{"formula": "Au2Al2Se3S", "sg": "Pm", "xc": "r²SCAN+D3(BJ)", "me* [m_0]": 0.48}
{"formula": "Mg2Ta2O7", "sg": "C2/m", "xc": "HSE06 hybrid DFT", "me* [m_0]": 1.83}
{"formula": "La2InFeO6", "sg": "R-3", "xc": "HISS", "remark": "not the ground state; doubtful", "me* [m_0]": 1.70}
{"formula": "HgMg3Se4", "sg": "P-43m", "xc": "HSE06 hybrid DFT", "me* [m_0]": 0.17}
{"formula": "BaB2PbO6", "sg": "R-3", "xc": "r2SCAN meta-GGA", "me* [m_0]": 0.85}
{"formula": "Sc4YN5", "sg": "Immm", "xc": "r2SCAN meta-GGA", "remark": "doubtful", "me* [m_0]": 0.23}
{"formula": "Sb2O2Se", "sg": "P2_1/m", "xc": "HSE06+D3(BJ)", "me* [m_0]": 0.59}
{"formula": "Sr2AlO3H", "sg": "I4mm", "xc": "r²SCAN+rVV10", "me* [m_0]": 1.49}
{"formula": "BaZnAsH", "sg": "P3m1", "xc": "GGA-PBEsol", "me* [m_0]": 0.19}
{"formula": "YHAt2", "sg": "P6_3/mmc", "xc": "TASK", "me* [m_0]": 0.76}
{"formula": "Li2CdSiTe4", "sg": "I-42m", "xc": "DFT-LDA", "remark": "doubtful", "me* [m_0]": 0.21}
{"formula": "Hf2SnPtS8", "sg": "P3m1", "xc": "optB88-vdW", "me* [m_0]": 0.55}